Simulation summary

[HSE06] CuHf2Si4 (space group Cmcm), (001) slab, 7.3 Å thin film: theoretical energy gap = 0.00 eV
[HISS] Ir2Nb2Ca (space group I4/mmm), neutral point defect V_Nb, 25-site supercell: density of electronic states g(E) within roughly 0.4 eV on either side of the Fermi level = 0.439 states/eV per atom
[SOGGA] Zn4Hg3S7 (space group I-4m2), neutral point defect V_Hg (site 1 of 2), pure-element reservoirs, 28-atom supercell (remark: doubtful: it includes the strain energy of another functional's geometry): defect formation enthalpy ΔH_f = 2.92 eV
[LDA] Zr2LiN3 (space group P-3m1) (remark: doubtful): harmonic mean of the directional hole effective masses = 0.764 m0
[HSE06] ZrOsAs (space group P31m) (remark: doubtful: the cell's symmetry or starting geometry may have kept it from a lower structure): density of electronic states g(E) within roughly 0.4 eV on either side of the Fermi level = 0.389 states/eV per atom
[PBEsol] Al2Pd (space group Fm-3m), point defect W_Pd, 1/16 substitution (remark: doubtful): density of electronic states g(E) within roughly 0.4 eV on either side of the Fermi level = 0.377 states/eV per atom
[PBEsol] Y5LaSb6 (space group C2/m), (010) slab, 19.6 Å thin film: work function φ = 4.04 eV
[HSE06] CuAu3 (space group Pmmn), (001) slab, 9.8 Å thin film (remark: doubtful: it includes the strain energy of another functional's geometry): surface energy σ = 0.90 J m-2